Formula; Symmetry; Case; Theory; Result
Bi₂Se₃; R3̄m; -; WC; density of states within about 0.2 eV of the Fermi level 0.252 states/eV per atom
FeSi-type RuSi; P2₁3; under biaxial strain of -0.75% in the (001) plane; DFT-PBEsol; volume 13 Å³/atom
Eu₂Pt₉Ga; Cmmm; -; PBE+U; net magnetic moment 0.0 μB/atom
MoSb₂; Pnnm; -; DFT-PBEsol; "density 8.240 g/cm³; mean distance to the nearest neighbour 2.692 Å; lattice constant a 6.306 Å; lattice constant b 6.852 Å; lattice constant c 3.167 Å; mean distance from the Mo site to its 6 nearest neighbours 2.708 Å"